Calculated properties

A Br atom (bonded to 3 Co of the surface; one of 3 alike) of reacted SiBr4 (split into BrSi (on Co) and 3 × Br (on Co)) on pristine Co(0001) (surface coverage 1.19 nm⁻²) was studied in r2SCAN on r2SCAN+rVV10 geometries (remark: other products may be lower), where its atoms-in-molecules (AIM) charge on Br in the ground state equals -0.44 e, its QTAIM charge of Br in the presence of the core hole, including the hole's charge equals 0.02 e and its core-hole-induced increase in the adsorbate's Bader electron count (overestimates CT) equals 0.65.